Simulation summary

Compound; System; Functional; Remark; Energy barrier to migration with the cell volume changed hydrostatically by -1.5% [eV]; Energy barrier to migration with the cell volume changed hydrostatically by +1.5% [eV]; Migration energy at -2% biaxial strain in the (001) plane for the most favorable orientation [eV]; Migration energy at +2% biaxial strain in the (001) plane for the most favorable orientation [eV]; Minimum hopping barrier among orientations at ε = -1% under uniaxial stress σ ∥ [110] [eV]; Minimum hopping barrier among orientations at ε = +1% under uniaxial stress σ ∥ [110] [eV]
fluorite CaF2; Br_i migration, path: the lowest for long-range travel, charge +1; r²SCAN; not checked against measurements; 1.039; 1.109; 1.090; 1.170; 1.137; 1.128